LAK on r2SCAN geometries run on amorphous In-Ga-Zn oxide (In:Ga:Zn = 1:1:4), Zn atom (bonded to 4 O; 3.75 Å from the defect) at an O vacancy (charge +2; the missing O was bonded to 1 In and 3 Zn; nearest metals In at 1.6 Å, Zn at 2.5 Å, Zn at 2.5 Å, Zn at 2.7 Å and Ga at 3.0 Å) (remark: such values missed their lab check; a learned potential made the glass) finished: ⁶⁷Zn quadrupole coupling C_Q (eQV_zz/h) = 15.0 MHz
RPBE//rev-vdW-DF2 run on elementary step NH3(ads) + F(ads) → NH2(ads) + HF(ads) on the Al-terminated (110) surface of Al3Ti (remark: a lower minimum lies just before the saddle) finished: energy barrier measured from the isolated adsorbed reactants = 1.39 eV
PBEsol run on Cu substituting for Al at the Σ3 (112)[1-10] symmetric tilt grain boundary in L12 Al3Sc, one solute atom per 1.64 nm² (remark: not checked against measurements; the cut leaves faces that lie above the crystal's plain ones) finished: Δ(2γ_int) per solute atom in the Rice-Wang model, solute in the as-cleaved position (negative = embrittling) = 0.39 eV
r2SCAN+rVV10 run on adsorbate-free anatase TiO2(101), etch step *Ti + *OH + HCl(g) → *Ti-Cl + H2O(g) (HCl turning OH into H2O; once the site has reacted with 1 HCl), lateral cell area of 1.16 nm² (remark: not checked against measurements) finished: ΔE_ads before reaction (negative if bound) = -0.74 eV, overall reaction energy, separated reactants to separated products = 0.06 eV, reaction energy before product desorption, relative to the separated reactants = -0.70 eV, E_des of the gaseous product = 0.76 eV
r²SCAN run on P impurity at the Σ9 (114)[1-10] symmetric tilt grain boundary in face-centered cubic Ir, 1.25 nm² per solute atom (remark: not checked against measurements; the parted cell's thin grains changed as it relaxed) finished: free-surface segregation energy, ΔE_seg^FS, relative to substitutional solute in bulk Ir, with the solute where cleavage leaves it (negative = segregation favored) = -3.18 eV
r2SCAN+rVV10 run on Ru(0001), with a quarter layer of O in hcp hollows (2×2), surface Ru atom (bonded to 9 Ru, and to Cl of the adsorbate; 1.2 Å below the adsorbate-free surface's top heavy atom; one of 4 alike) beside reacted BCl3 (split into BCl2 (on O and Ru) and Cl (on Ru)), coverage 0.99 per nm² (remark: other products may be lower) finished: minimum bond distance r_min(Ru–Ru) = 2.57 angstrom, maximum Ru–Ru bond length = 2.73 angstrom, Ru–Cl bond length to the adsorbate = 2.47 angstrom
PBEsol ΔSCF on r2SCAN+rVV10 geometries run on α-cristobalite-type SiO2(101) with a surface NH2 concentration of 4.9 × 10¹⁸ m⁻², surface Si atom (bonded to 3 O and N; 1.5 Å below the surface's top heavy atom; one of 4 alike) (remark: its lab check passed, but had no case like this; one of several forms of this termination; the surface is metastable, as it has a lower form) finished: vacuum-referenced Si 2p3/2 core-level binding energy calibrated against one experimental peak = 106.64 eV, E_B(Si 2p3/2) − E_B(substrate Si 2p3/2) = -0.16 eV
ωB97M-V/C-PCM//B3LYP-D4 run on Si–Sn bond cleavage in SiH2(OH)-SnH3 (a cluster model of SiGeSn) by F⁻ in aqueous solution, direct mechanism with no adduct intermediate, 3 additional explicit waters, etchant concentration 1 mol/L (remark: this method missed its lab check; a lower path may exist) finished: effective activation Gibbs energy at 25 °C (maximum rise above the lowest preceding minimum, reactants included) = 37.6 kJ/mol, log10 of the per-bond transition state theory rate in s⁻¹ at 25 °C in 1 M etchant = 6.2
optB88-vdW//rev-vdW-DF2 run on tetragonal ZnBr2 (I41/acd) (remark: not checked against measurements) finished: ΔG_f(200 °C) from Zn(s) and Br2(g, 1 bar), harmonic approximation = -0.890 eV/atom, ΔG_f(300 °C) from Zn(s) and Br2(g, 1 bar), harmonic approximation = -0.839 eV/atom, ΔG_f(400 °C) from Zn(s) and Br2(g, 1 bar), harmonic approximation = -0.788 eV/atom
r²SCAN run on a-In-Ga-Zn-O with an In:Ga:Zn atomic ratio of 2:3:1 (remark: a learned potential made the glass; not checked against measurements) finished: average conduction-band electron effective mass = 0.246 mₑ
CCSD(T)//ωB97X-D3(BJ) run on electron-induced loss of a singly charged hydrogen cation from gas-phase Ge2H4 leaving neutral GeH2GeH and 2 free electrons, parent molecule: digermene (remark: not checked against measurements) finished: 0 K thermochemical limit for the reaction = 16.59 eV
r²SCAN run on polar orthorhombic (Pca21) Hf0.5Zr0.5O2 with Al on 3.12% of the cation sites and F on 1.56% of the anion sites, unstressed, a single quasi-random Zr16Hf15AlO63F supercell, uniform P reversal in which polar and spacer layers trade places (remark: not checked against measurements; another path to the same state is lower) finished: energy barrier to polarisation reversal, ΔE_b = 59.8 meV per formula unit
transition-state theory on rev-vdW-DF2//r2SCAN+rVV10 run on a-Al2O3 (7.2 OH/nm²), reaction O-H* + AlMe2(OiPr) → O-AlMe2* + iPrOH (AlMe2(OiPr) = isopropoxodimethylaluminium), in-plane cell area 1.11 nm², pressure of the gas 10 Pa (remark: this method missed its lab check on sticking probabilities; an unconfirmed saddle; includes a surface proton's move; one patch of a glass that a learned potential made; the slab has a lower form; with estimated vibrations) finished: activation energy for reaction out of the adsorbed state from the Arrhenius equation at 250 °C = 0.15 eV, log10 of the rate constant from the adsorbed state in s⁻¹ at 250 °C = 12.2, log10 k_r (reverse reaction, k_r in s⁻¹) at 250 °C = 12.6
transition-state theory on r2SCAN+rVV10 (no better than guessing on published processes) run on uncovered W(110) vs. NH2/NH-terminated amorphous Si3N4 (4.3 and 4.3 per nm² respectively), initial uptake of tetrakis(dimethylamido)hafnium after the inhibitor acetic acid (100 Pa; a full layer wherever it stays), p_precursor = 10 Pa (remark: this method missed its lab check on sticking probabilities; first steps on ideal surfaces, not a film's selectivity; one patch of a glass that a learned potential made; the slab has a lower form; this approach missed its lab check on selectivity; uptake on Si3N4 may be too low; uptake on W(110) is rough) finished: orders of magnitude by which uptake on W(110) is faster than on Si3N4 at 150 °C = -16.3, orders of magnitude by which uptake on W(110) is faster than on Si3N4 at 250 °C = -13.3, orders of magnitude by which uptake on W(110) is faster than on Si3N4 at 350 °C = -11.3
r²SCAN run on (-9 16 -7)/(-1 1 0) asymmetric tilt grain boundary with a 25.9° misorientation about [111] in fcc Rh (remark: not checked against measurements) finished: GB energy = 1.64 J/m2
r2SCAN+rVV10 run on bare amorphous InGaZnO4, reaction H2O → OH* + H* (dissociative adsorption), 1.16 nm² cell (remark: one patch of a glass that a learned potential made) finished: change in the cell's outward dipole (with the products adsorbed, from the surface before the step) = 0.44 e Å
optB88-vdW//r2SCAN+rVV10 run on a-Ta2O5 (4.7 OH/nm²), reaction [C4H12NSi]* + Ru(tmm)(CO)3 → [C4H12NSi]Ru(tmm)(CO)2* + CO (Ru(tmm)(CO)3 = tricarbonyl(trimethylenemethane)ruthenium) at a full inhibitor layer of bis(dimethylamino)dimethylsilane (bound by SiMe2(NMe2)2 + H* → SiC4H12N* + C2H7N; 3.1 per nm²), lateral cell area: 1.27 nm² (remark: not checked against measurements; an unconfirmed saddle; one patch of a glass that a learned potential made; the slab has a lower form) finished: TS energy relative to separated reactants = 1.15 eV, E_a from the adsorbed state = 1.73 eV
PBEsol run on β-Si3N4 (P63/m), interstitial Fe, charge +1, 3 unpaired electrons finished: nearest-neighbor Fe–N distance (6 N atoms) = 2.43 angstrom, Fe–N stretching force constant for the 6 nearest N neighbors = -0.1 eV/Å²
transition-state theory on optB88-vdW//r2SCAN+rVV10 (no better than guessing on published processes) run on Si(100)-(2×1), with one H on each dimer atom versus amorphous SiO2 with 4.1 OH per nm², initial uptake of tricarbonyl(trimethylenemethane)ruthenium after the inhibitor acetic acid (100 Pa; a layer with a one-molecule gap in each cell wherever it stays), precursor at 10 Pa (remark: r2SCAN+rVV10 missed its lab check on sticking probabilities; first steps on ideal surfaces, not a film's selectivity; one patch of a glass that a learned potential made; the reference surface relaxed to a lower form; the slab has a lower form; this approach missed its lab check on selectivity; uptake on H-terminated Si is rough) finished: log10 uptake rate ratio (H-terminated Si/SiO2) at 150 °C = -4.7
HISS run on V_O–2H complex near the interface of a-HfO2 on a-SiO2, 0.3 Å from interface 1 on the amorphous HfO2 side (remark: one site in one model; the same calculation in HSE06 missed its lab check) finished: thermodynamic charge-state transition energy (+2/0) measured from the valence band top of amorphous HfO2 = 3.42 eV, thermodynamic charge-state transition energy (0/-2) measured from the valence band top of amorphous HfO2 = 5.15 eV
binary-encounter-Bethe (BEB) theory on Hartree-Fock orbitals with an ωB97M-V threshold run on gaseous ZnEt, name: ethylzinc (remark: not checked against measurements) finished: Maxwellian EII rate coefficient at kT_e = 2 eV = 7.6e-16 m³/s, Maxwellian EII rate coefficient at kT_e = 3 eV = 3.9e-15 m³/s, Maxwellian EII rate coefficient at kT_e = 5 eV = 1.8e-14 m³/s, Maxwellian EII rate coefficient at kT_e = 10 eV = 7.4e-14 m³/s
r²SCAN run on θ-TaN, Sc dopant on a Ta site (remark: not checked against measurements) finished: P_min, lowest principal value of the elastic dipole tensor P_ij (P > 0 for expansion) = -0.3 eV, intermediate principal elastic dipole component (sign convention: positive = expansive) = 4.1 eV, maximum eigenvalue of the elastic dipole tensor P_ij (positive = expansive) = 4.1 eV
PBE0-D3(BJ)/SMD//B3LYP-D4 run on transformation of Si(CH3)3(OSiF3) plus HF into Si(OH)(CH3)3 plus SiF4 under aqueous conditions, undissociated solutes at 1 mol L⁻¹ in pure water, no explicit solvent molecules (remark: checked against only a few measurements; the continuum hydrates HF too weakly) finished: Gibbs free energy change for the reaction at 25 °C = 2.4 kJ/mol
ωB97M-V//ωB97X-D3(BJ) run on the gas-phase dissociative electron attachment e⁻ + BH3(SMe2) → BH2(SMe2) + H⁻ (remark: not checked against measurements) finished: 0 K thermochemical limit for the reaction = 3.29 eV